Formula; Symmetry; System; Theory; Remark; Result
defect chalcopyrite HgAl2S4; -; (001)-oriented surface, terminated by a half layer of Al over 2 S, from the bulk band edges; HSE06 hybrid DFT; -; ionization potential (IP) 8.02 eV
MgBeSn2As4; I-4; Mg-on-Sn antisite (MgSn), 2d site at (0, 0.5, 0.75), at the chemical potential limit giving the lowest defect formation energy; r2SCAN+rVV10 with HSE06 band edges; further charges may be stable; formation energy with the Fermi level at midgap 1.02 eV